MnCu3Fe6Al6 (C2), under biaxial strain of -0.5% in the (010) plane by PBEsol → volume 11.5 Å³ per atom
LaPd2Sb (Fm-3m) by HSE06 → density of states within about 0.2 eV of the Fermi level 0.203 states/eV per atom, mean Fermi velocity 5.651 10⁵ m/s
TaGeW2Si2 (Amm2) by HSE06 → energy of formation 0.15 eV per atom
Rb2NaBi (P63/mmc), cell parameters taken from K2NaBi by r2SCAN → elastic constant C33 37.55 GPa, elastic constant C44 7.10 GPa, Poisson's ratio (Hill average) 0.284, longitudinal speed of sound in a polycrystal 2.727 km/s, transverse speed of sound in a polycrystal 1.498 km/s, elastic Debye temperature 145.9 K
cesium hexafluoroscandate (Cs3ScF6) (Fm-3m) by WC → energy of formation -3.48 eV per atom
Y2WMoGe2C (Cm), -1.5% uniaxial strain along [001] by PBEsol → energy relative to the unstrained cell 1.982 meV/atom, uniaxial stress, positive in tension -2.181 GPa
PdCu3Au3In5 (P3m1) by r2SCAN → energy of formation -0.09 eV per atom
TaAgCu (P4/nmm), -1% uniaxial deformation along [100] by r2SCAN → density of states within about 0.2 eV of the Fermi level 0.382 states/eV per atom, energy relative to the unstrained cell 1.042 meV/atom, uniaxial stress, positive in tension -2.152 GPa
B2 NiTi (Pm-3m), at 16 GPa by MS2 → density of states within about 0.2 eV of the Fermi level 1.156 states/eV per atom, mean Fermi velocity 3.879 10⁵ m/s
TiTaFeCo (F-43m), -2% biaxial strain in the (001) plane by LDA (VWN) → density of states within about 0.2 eV of the Fermi level 1.238 states/eV per atom, mean Fermi velocity 2.784 10⁵ m/s, spin polarisation near the Fermi level 1.39 %, largest spin moment on one atom 0.492 μB
LaBi4ScO9 (Cm) by MACE-MPA-0 (machine-learned potential) → volume 15.9 Å³ per atom
InB4N2P3 (R3m) by MACE-MPA-0 (machine-learned potential) (remark: doubtful: it includes the strain energy of another functional's geometry) → energy of formation -0.13 eV per atom
Ag2MgSiS4 (Pmn21) by LAK (remark: doubtful: it includes the strain energy of another functional's geometry) → energy of formation -0.85 eV per atom
gallium tantalate (GaTaO4) (Cmmm) by TASK → mean electron mass 0.71 electron masses
ScInN2 (P3m1), -1.2% uniaxial strain along [0001] by r2SCAN → volume 14.8 Å³ per atom
C7H7N5O2S (P-1), at 6 GPa by rVV10 (remark: without LO-TO splitting) → top optical phonon 3476 cm⁻¹